Calculated properties

Formula & Space group & Case & Method & Result \\
\hline
Co-Pt-Pd compound Co4Pt3Pd & P4/mmm & Ga_Co center (next to 4 Co, 4 Pd and 4 Pt), doped with 12.5% gallium & DFT (r2SCAN) & density of states within about 0.4 eV of the Fermi level 0.742 states/eV per atom; spin polarisation near the Fermi level -60.78 %; net spin moment of the cell 16.75 μB; largest spin moment on one atom 2.188 μB \\
Ti-Mo compound Ti3Mo & Fm-3m & - & revTPSS & density of states within about 0.4 eV of the Fermi level 1.581 states/eV per atom; spin polarisation near the Fermi level 10.17 %; largest spin moment on one atom 0.920 μB \\
V-Cr-Ir compound VCrIr6 & P-6m2 & neutral vanadium on the Ir site (site 1 of 2), 24-atom supercell & HISS & density of states within about 0.4 eV of the Fermi level 0.401 states/eV per atom \\
magnesium copper phosphide (Mg2Cu3P) & P63/mmc & Au_Mg center, 1/12 substitution & hybrid DFT (HSE06) & density of states within about 0.4 eV of the Fermi level 0.156 states/eV per atom \\